DFT results

r2SCAN+rVV10 predicts that CuIn2Al2F15 (P2_1/c) has a magnetic moment of 0.00 μB per atom.

r2SCANh predicts that Zn16Al15Si2As15S16 (R3m) has a magnetic moment of 0.00 μB per atom.

DFT (r2SCAN) predicts that Mg2TiSnO6 (R-3) has a magnetic moment of 0.00 μB per atom.

r2SCAN+U predicts that KCuO2 (Cmcm) has a magnetic moment of 0.00 μB per atom.

DFT (r2SCAN) predicts that Sr2Mn2O5 (Pbam) has a magnetic moment of 0.00 μB per atom.

DFT (r2SCAN) gives ScTa27As18S18 (Cm) a magnetic moment of 0.00 μB per atom.

DFT (r2SCAN) predicts that SrTaN2 (R-3m) has a magnetic moment of 0.00 μB per atom.

DFT (r2SCAN) predicts that BaTiO3 (Amm2) has a magnetic moment of 0.00 μB per atom.

hybrid DFT (HSE06) gives Li4ZnTeO6 (C2) a magnetic moment of 0.00 μB per atom.

DFT (r2SCAN) gives Ho2ReB6 (Pbam) (remark: 4f moments left out) a magnetic moment of 0.00 μB per atom.

DFT (r2SCAN) predicts that K2ZnP2O7 (P42/mnm) has a magnetic moment of 0.00 μB per atom.

DFT (r2SCAN) gives Ca3Au2O4 (C2/m) a magnetic moment of 0.00 μB per atom.